reaction Ru(Me-amd)2(CO)2* → Ru(Me-amd)2(CO)* + CO* on Ru(0001) precovered with 12.6 Si per nm², 1.59 nm² cell, Me-amd: N,N'-dimethylacetamidinate; rev-vdW-DF2 (remark: this method missed its lab check on clean surfaces' barriers; the surface itself rearranges; an adsorbed state may be short-lived; the layer has a lower arrangement that the search missed; the layer rearranges into a lower form than its reference; the search may have missed a lower arrangement of the layer; DFT didn't follow the whole path); forward barrier E_a,fwd, referenced to the adsorbed reactant: 0.47 eV
CHC(C)CH* → CHCC* + CH* on Mo(111); rev-vdW-DF2 (remark: this method missed its lab check; the barrier may be too low, as DFT didn't follow the whole path); forward barrier E_a,fwd, referenced to the adsorbed reactant: 0.77 eV